{"compound": "GaBP2", "space_group": "P3m1", "system": "+3% biaxial strain in the (0001) plane", "method": "PET-OMAD-S+D3(BJ) (machine-learned potential)", "E_strain [meV per atom]": 19.49, "average in-plane normal stress (+ tensile, − compressive) [GPa]": 6.577}